Computed values

3R-molybdenum disulfide (#160), Ru in an interstitial position (Ru_i) by DD-RSH-CAM (remark: a lower state may be missing; a charge may not be stable; this method missed its lab check on levels) → zero phonon line (electron capture at charge +1) 0.75 eV, relaxation energy (electron capture at charge +1) 0.09 eV, mean phonon energy (electron capture at charge +1) 23 meV, lower bound on the Huang Rhys factor (electron capture at charge +1) 3.7, classical barrier to nonradiative capture (electron capture at charge +1) 1.28 eV, emission peak if radiative (electron capture at charge +1) 0.66 eV
bare Ru(0001), Al atom (bonded to 3 C, and to 3 Ru of the surface) of intact adsorbed AlEt3, coverage 0.99 per nm² by r2SCAN on r2SCAN+rVV10 geometries (remark: partly dissociated, with a bond stretched by over 18%) → Bader charge of Al (ground state) 2.10 e, Bader charge of Al (with the core hole, counting its charge) 1.37 e, adsorbate's gain of Bader electrons with the core hole (which overstates the charge transfer) 1.41
F on O's site in amorphous In-Ga oxide (In:Ga = 1:2), at an O site originally bonded to Ga at 1.84 Å, Ga at 1.88 Å, In at 2.17 Å, Fermi level at the conduction band minimum, against ½F2 and ½O2 by HISS (remark: a learned potential made the glass; not checked against measurements; one site in one model) → formation energy (charge +1) 0.09 eV
gaseous Ti(OiPr)3, name: triisopropoxotitanium by ωB97M-V//ωB97X-D3(BJ) → change in the cation's energy on relaxing from the neutral's geometry -0.42 eV
a shorted capacitor of tetragonal (P4mm) BaTiO3 (001) between Ir-ended IrAl(001) electrodes, 17 cation planes thick, ending in BaO, CsCl-type IrAl strained to fit the film, abrupt single-domain model by PBEsol on r2SCAN+rVV10 geometries (remark: not checked against measurements; the electrode is strained by up to 6.2%; carriers spilled into the film in r2SCAN+rVV10, so barriers and fields reflect a pinned band edge, not the interface) → out-of-plane electric field in the film (negative if it opposes the polarization) 2.6 MV/cm
bare NiAl(110), reaction MoO2Cl2 → MoOCl2* + O*, 0.92 nm² cell by rev-vdW-DF2//r2SCAN+rVV10 (remark: not checked against measurements; other bonds change too) → reaction energy (from the separated reactants to the adsorbed products) -1.75 eV
rhodium silicide (#198), chemical (antisite) disorder, S_LRO = 0.75, versus 1 for the ordered crystal and 0 for random site occupancy by r2SCAN on PBEsol geometries (remark: the lattice partly rebuilt itself on relaxing; not fully relaxed) → rough share of the projected density of states at the Fermi level (on Si) 12 %, rough share of the projected density of states at the Fermi level (on Rh) 88 %
Mo (Im-3m), (734) surface, unreconstructed, vicinal to (211) by r2SCAN+rVV10 on rescaled PBEsol geometries (remark: not checked against measurements) → surface energy 3.56 J/m²; vs lab value: Mo (bcc, Im-3m): mean surface energy = 2.2 J/m²
interstitial H in amorphous In-Ga-Zn oxide (In:Ga:Zn = 3:1:1), mean over samples by r2SCAN + transition-state theory (remark: a learned potential made the glass; the activation energy is too high, to judge by measurements) → activation energy of the defect's diffusivity (charge +1, 100 to 400 °C) 1.28 eV
Si–H oxidation in Si(GeH3)(SiH3)2–H (SiGe cluster model) by H2O2(aq), +3 explicit H2O, 1 M etchant, 1-step oxidation by LC-ωPBE-D3(BJ)/SMD//B3LYP-D4 (remark: this method missed its lab check) → Gibbs energy of the reactant complex relative to the separated reactants (25 °C) 30.3 kJ/mol, Gibbs energy of the transition state relative to the separated reactants (Si-O forms, H-O forms, Si-H breaks, O-O breaks and 4 H transfers, 25 °C) 204.3 kJ/mol, Gibbs energy of the product complex relative to the separated reactants (25 °C) -380.3 kJ/mol
restructured amorphous SiO2 surface bearing free OH groups following uptake of 5.5 HF per nm², 1.45 nm² surface cell by RPBE//r2SCAN+rVV10 (remark: a rebuilt layer, which a real surface needn't reach; one patch of a glass that a learned potential made) → shift of the vacuum level from the unmodified surface (against the potential deep in the slab) 0.18 eV
Sn-doped monoclinic HfO2 (P21/c) with 25% of cation sites substituted, 0 GPa, Hf24Sn8O64 quasirandom supercell, single configuration by HSE06 on r2SCAN+rVV10 geometries (remark: not checked against measurements) → highest filled level relative to the polar Pca21 phase's (aligned at the anions) 0.07 eV, lowest empty level relative to the polar Pca21 phase's (aligned at the anions) 0.05 eV
gas-phase ion-pair production with cation rearrangement (e⁻ + CrO2H2 → CrO2H⁺ + H⁻ + e⁻) by B2GP-PLYP-D3(BJ)//ωB97X-D3(BJ) (remark: not checked against measurements; the double hybrid and the other functionals disagree; spin-contaminated) → thermochemical threshold energy at 0 K 10.35 eV
Sb-doped Si3Ge (P-4m2, 2.08% of Si sites substituted, 7.5×10²⁰ cm⁻³), ordered alloy, periodic array of neutral dopants, site beside 2 Si and 2 Ge, at the undoped r2SCAN lattice, a competing form, moved to the site beside 4 Si, site symmetry -42m by DFT (r2SCAN) (remark: not checked against measurements) → energy relative to the preferred form with site symmetry mm2 0.09 eV, mean nearest-neighbor distance of Sb 2.567 Å, displacement of Sb from the lattice site 0.00 Å
gas-phase dissociative electron attachment e⁻ + Zr(NMe2)(OH) → Zr(NMe2)⁻ + OH by ωB97M-V//ωB97X-D3(BJ) (remark: not checked against measurements; a ground state's spin is unsure; spin-contaminated) → thermochemical threshold energy at 0 K 5.01 eV
an N dangling bond (backed by three Ga) near the interface of Al2O3 on GaN(0001), 1.3 Å into the GaN from interface 2, the N face, (000-1), of GaN against Al2O3 by hybrid DFT (HSE06) (remark: one site in one model; shallow levels aren't counted) → stable charge with the Fermi level at the VBM of GaN 0.00 e, stable charge with the Fermi level at the CBM of GaN -1 e
fivefold site on the (100) surface of ScF3, ligand transfer F* + AlCl(CH3)2 → CH3* + AlFCl(CH3), which hands CH3 to a top Sc atom (originally bonded to 5 F), 1.62 nm² surface cell by RPBE//r2SCAN+rVV10 (remark: not checked against measurements) → adsorption energy before reaction (negative if bound) -0.89 eV, reaction energy (from the separated reactants to the adsorbed products, before desorption) -0.16 eV, reaction energy (from the separated reactants to the separated products, in the surface's lowest form found) 1.51 eV
monoclinic ZrO2 (P21/c), interstitial N, charge -2, spin 1/2, about C1 symmetry, nucleus: O with 4 Zr at 2.11 to 2.27 Å, 2.67 Å from the atom with the most spin by PBEsol on HSE06 geometries (remark: this charge is never the stable one) → isotropic ¹⁷O hyperfine coupling a -9.54 MHz, axial ¹⁷O hyperfine coupling b (A∥ = a + 2b) -2.43 MHz, quadrupole coupling eQVzz/h of ¹⁷O -0.85 MHz, net spin on the atom (in its Voronoi cell) 0.014 electrons
Mg-Hf co-doped wurtzite AlN with 8.33% Mg and 8.33% Hf on the cation sites, (0001) film, in-plane biaxial strain +3%, a single quasi-random Al40Mg4Hf4N48 configuration by DFT (PBEsol) (remark: not checked against measurements) → static permittivity perpendicular to c (at fixed strain) 9.40, static permittivity along c (at fixed strain) 13.12
regular O atom (as a self-trapping site) near the interface of amorphous HfO2 on amorphous In3GaZn2O8, 6.2 Å from interface 2 in a-HfO2, coordinated by 2 Hf by DFT (r2SCAN) (remark: one site in one model; shallow levels aren't counted) → stable charge across the gap of amorphous In3GaZn2O8 0.00 e
amorphous indium gallium zinc oxide with an atomic ratio of In:Ga:Zn = 10:1:1, In atom (neighbours O at 2.01, 2.04, 2.11, 2.37 and 2.40 Å; nearest metal In at 3.06 Å; 2.48 Å from the defect) at an O vacancy (charge +2; the missing O was bonded to 3 In; nearest metals In at 2.3 Å, In at 2.5 Å, In at 3.0 Å, In at 3.2 Å and In at 3.5 Å) by HSE06 ΔSCF on r2SCAN geometries (remark: not checked against measurements; a learned potential made the glass; without the cell's charged background, about 0.2 eV higher per unit of positive charge) → core-level In 3d binding-energy shift (relative to its element's mean in the defect-free film) 0.65 eV
co-substituted orthorhombic HfO2 (space group Pbcn, No. 60) with cation-site occupancies of 6.25% Gd and 3.12% Ti and 1.56% of the O sublattice unoccupied to balance the charge, 0 GPa, Hf29Gd2TiO63 quasirandom supercell, single configuration by DFT (r2SCAN) (remark: not checked against measurements) → shortest edge of the pseudocubic cell 4.952 Å, middle edge of the pseudocubic cell 5.226 Å, longest edge of the pseudocubic cell 5.710 Å
substitutional chlorine at the oxygen site in a monoclinic HfO2(010) capacitor with two W(110) electrodes and 5.6 extra oxygen atoms per nm², 2.1 Å from the terminating plane of the electrode at interface 1, local bonding 2 Hf + 2 W, density per area 9.4×10¹³ cm⁻² by LAK (remark: one site in one model; the defect moves or rebonds away from this site; includes another atom's leaving its site; includes a wider rearrangement of the stack; not checked against measurements) → formation energy at the electrode's Fermi level (against Cl2 molecules and O2 molecules) 4.37 eV
beta-ZrF4 (100), ligand transfer F* + Si(CH3)4 → CH3* + SiF(CH3)3, which hands CH3 to a top Zr atom (originally bonded to 6 F), 1.54 nm² surface cell by rev-vdW-DF2//r2SCAN+rVV10 (remark: not checked against measurements) → adsorption energy before reaction (negative if bound) -0.36 eV, reaction energy (from the separated reactants to the separated products) 0.80 eV, reaction energy (from the separated reactants to the adsorbed products, before desorption) 0.02 eV, desorption energy of the gaseous product 0.78 eV